Within r2SCAN, LaCoIn₅ (P4/mmm, tetragonal) is found to have a per-axis rms displacement of La atoms from equilibrium at 0 K of 0.034 Å, a per-axis rms displacement of Co atoms from equilibrium at 0 K of 0.045 Å and a per-axis rms displacement of In atoms from equilibrium at 0 K of 0.042 Å.

Within r2SCAN, yttrium monoxide (YO) (R3̄m, rhombohedral) is found to have a per-axis rms displacement of Y atoms from equilibrium at 0 K of 0.037 Å and a per-axis rms displacement of O atoms from equilibrium at 0 K of 0.057 Å.